Simulation summary

Calculations on La4 Pd1 Sn3 (space group Pmm2, No. 25) with DFT-r2SCAN yield a density of states at the Fermi level of 0.62 per eV per atom.